Bi2 Ge2 Te5 [Cm] was studied in WC, where its theoretical bandgap energy equals 0.1 eV.
Ba1 O8 P2 Se1 [C2/m] ((001) in-plane biaxial strain of -1.5%) was studied in DFT-HSE06, where its theoretical bandgap energy equals 4.3 eV.
Within DFT (LDA), manganese diselenide [R-3m] (lattice parameters set to MnS2 values) is found to have a theoretical bandgap energy of 0.0 eV.
Within HLE17, Ag1 Pt5 [P4/mmm] is found to have a theoretical bandgap energy of 0.0 eV.
C6H12Te2 [P-1] was studied in MGGAC, where its theoretical bandgap energy equals 1.2 eV.
Within DFT-r2SCAN, In4PSb3 [I-42m] (on the lattice of In4AsSb3) (remark: doubtful: the gap is so narrow that the bands may be crossed or inverted) is found to have a theoretical bandgap energy of 0.0 eV.
Within vdW-DF3-opt1, Pt2 S2 Se4 Sn1 [P3m1] is found to have a theoretical bandgap energy of 0.0 eV.
Within BEEF-vdW, Ni7Zn3 [C2/m] (on the lattice of Ni7Cu3) is found to have a theoretical bandgap energy of 0.0 eV.